Simulation summary

Within PBEsol+DMFT, MoAs2 (molybdenum diarsenide) (#36) (+1% (001) biaxial strain) is found to have a largest lasting moment of a d shell in the paramagnet of 0.086 μB, a largest instantaneous moment of a d shell of 1.738 μB and a mass enhancement of the quasiparticles of 1.115. Within PBEsol+DMFT, NiZrGeAs (#129) (under +0.75% shear between [110] and [001]) is found to have a largest lasting moment of a d shell in the paramagnet of 0.135 μB, a largest instantaneous moment of a d shell of 0.979 μB and a mass enhancement of the quasiparticles of 1.246. vanadium boride (V2B) (#140) was studied in PBEsol+DMFT, where its largest lasting moment of a d shell in the paramagnet equals 0.085 μB, its largest instantaneous moment of a d shell equals 1.811 μB and its mass enhancement of the quasiparticles equals 1.209. Within PBEsol+DMFT, chromium manganese chloride (CrMn2Cl6) (#12) is found to have a largest lasting moment of a d shell in the paramagnet of 4.868 μB and a largest instantaneous moment of a d shell of 4.881 μB. Within PBEsol+DMFT, LaMn2GeSi (I4mm) (+1.5% biaxial strain in the (001) plane) is found to have a largest lasting moment of a d shell in the paramagnet of 2.208 μB and a largest instantaneous moment of a d shell of 2.796 μB. Within PBEsol+DMFT, RuNi2Pt2Pd intermetallic (#99) is found to have a largest lasting moment of a d shell in the paramagnet of 0.376 μB, a largest instantaneous moment of a d shell of 1.620 μB and a mass enhancement of the quasiparticles of 1.542. Mn2GeI6 (#12) was studied in PBEsol+DMFT, where its largest lasting moment of a d shell in the paramagnet equals 4.876 μB and its largest instantaneous moment of a d shell equals 4.889 μB. RuCo2Ni intermetallic (#8) (under an applied pressure of 16 GPa) was studied in PBEsol+DMFT, where its largest lasting moment of a d shell in the paramagnet equals 0.470 μB, its largest instantaneous moment of a d shell equals 1.543 μB and its mass enhancement of the quasiparticles equals 1.697. HgCr2O4 (mercury chromite) (#141) ((100) in-plane biaxial strain of -3%, no out-of-plane cell relaxation) was studied in PBEsol+DMFT, where its largest lasting moment of a d shell in the paramagnet equals 2.916 μB and its largest instantaneous moment of a d shell equals 3.054 μB. Zr3PtNiCuAl3 (P-6) was studied in PBEsol+DMFT, where its largest lasting moment of a d shell in the paramagnet equals 0.000 μB, its largest instantaneous moment of a d shell equals 0.999 μB and its mass enhancement of the quasiparticles equals 1.016. HfVSn2S8 (P3m1) (-0.5% biaxial strain in the (0001) plane) was studied in PBEsol+DMFT, where its largest lasting moment of a d shell in the paramagnet equals 0.990 μB, its largest instantaneous moment of a d shell equals 1.923 μB and its mass enhancement of the quasiparticles equals 1.918. lead ruthenium tantalum oxide (Pb2RuTaO6) (#123) (under an applied pressure of 10 GPa) was studied in PBEsol+DMFT, where its largest lasting moment of a d shell in the paramagnet equals 0.485 μB, its largest instantaneous moment of a d shell equals 1.343 μB and its mass enhancement of the quasiparticles equals 1.712.